Compound  Case  Method  Remark  Result
Y₂O₃ (amorphous)  reaction Y-O + H2 → Y-H + H-O of one molecule with one Y-O bond, one typical site: 2.29 Å bond, attacked Y with 6 O neighbors, leaving O with 4 Y neighbors, angles to the bond 99°, 114° and 120°  PBE0-D3(BJ) on r2SCAN+rVV10 geometries  the same calculation in r2SCAN+rVV10 missed its lab check on reaction energies; a learned potential made the glass; other bonds change too; the search is unsure in glasses with a metal; the molecule splits at another bond first; the attacked bond doesn't fully break  net reaction energy E_rxn (reference: molecule in vacuum and empty glass matrix, negative values favorable) 0.93 eV
the reaction CH3CCH* → CH3CC* + H* on Al-terminated D023-ZrAl3(110)  -  optB88-vdW//rev-vdW-DF2  not checked against measurements  reaction energy relative to isolated adsorbed species, without coadsorbate interactions 0.72 eV
the reaction SiIN(C(CH3)(NCH3))(CH3)* → Me-amd* + SiI* on Ni/Si-terminated NiSi(010) (axes b < a < c)  Me-amd: N,N'-dimethylacetamidinate  rev-vdW-DF2  not checked against measurements  reaction energy relative to isolated adsorbed species, without coadsorbate interactions -0.56 eV
the reaction CH3OH* → CH3* + OH* on Mo(110) precovered with 7.1 CO per nm²  1.12 nm² cell  optB88-vdW//rev-vdW-DF2  not checked against measurements  reaction energy relative to isolated adsorbed species, without coadsorbate interactions -1.41 eV
reaction Ir(cod)(Cp)* → Ir(cod)* + (Cp)* on Ir(211)  cod: 1,5-cyclooctadiene  r2SCAN+rVV10//rev-vdW-DF2  this method puts whole depositions too far uphill; an adsorbate's ring lies on the surface, and has nearly left its metal  reaction energy relative to isolated adsorbed species, without coadsorbate interactions -2.07 eV
dissociation of adsorbed SiHCl₃ into adsorbed SiHCl₂ and Cl on the Br-covered, Si-terminated NbSi₂(10-12) surface (6.5 Br nm⁻²)  A = 1.53 nm²  r2SCAN+rVV10//rev-vdW-DF2  not checked against measurements; the surface itself rearranges  reaction energy relative to isolated adsorbed species, without coadsorbate interactions 0.88 eV
the reaction AlH(CH3)2F* → AlH(CH3)F* + CH3* on Al/Ru-terminated RuAl(110)  -  optB88-vdW//rev-vdW-DF2  this method puts whole depositions too far uphill  reaction energy relative to isolated adsorbed species, without coadsorbate interactions -0.83 eV
pristine (111) facet of bixbyite-phase In₂O₃  etch step *OH + *OH → *O + H2O(g) (H2O forming from OH and a neighbouring OH; once the site has reacted with 2 HCl), in-plane cell area of 1.78 nm²  rev-vdW-DF2//r2SCAN+rVV10  not checked against measurements; the initial surface may have a lower form  energy of reaction to form the isolated products 2.48 eV
hydroxylated monoclinic HfO2(001), with 7.6 bridging OH per nm²  reaction O-H* + (O)2Zr(C5H5)(NMe2)* → (O)3Zr(C5H5)* + HNMe2 (later ligand exchange; following O-H* + ZrCp(NMe2)3 → O-Zr(C5H5)(NMe2)2* + HNMe2 and then O-H* + O-Zr(C5H5)(NMe2)2* → (O)2Zr(C5H5)(NMe2)* + HNMe2; the grafted Zr is bonded to three O of the surface), 1.06 nm² cell  RPBE//r2SCAN+rVV10  not checked against measurements  reaction energy ΔE with the products at infinite separation 0.39 eV; ΔEr (to separated products, best site found) -1.08 eV; E_adsorbed products − E_reactants, before desorption 0.08 eV; ΔE for desorption of the volatile product 0.31 eV
bare Ge(111), with adatoms and rest atoms (2×2)  etch step ClF3(g) → ClF (near the surface, with no covalent bond to it) + 2 F (each on 1 Ge) (ClF3 breaking its Cl-F bond), 1.66 nm² cell  HSE06-D3(BJ)//r2SCAN+rVV10  not checked against measurements  E(product) − E(separated reactants) -5.85 eV
surface reaction CH₃CH(CH₃)O_ads → CH₃CH(CH₂)O_ads + H_ads on C54-type TiSi₂(131) terminated by both Si and Ti atoms (axis convention a < b < c)  -  r2SCAN+rVV10//rev-vdW-DF2  not checked against measurements  reaction energy relative to isolated adsorbed species, without coadsorbate interactions 0.14 eV
reaction SiH₃Cl* → SiH₃* + Cl* on Si-terminated NiSi₂(111) precovered with 1.7 PF₃ per nm²  A = 1.15 nm²  rev-vdW-DF2  not checked against measurements; an adsorbed state may be short-lived  reaction energy relative to isolated adsorbed species, without coadsorbate interactions -1.03 eV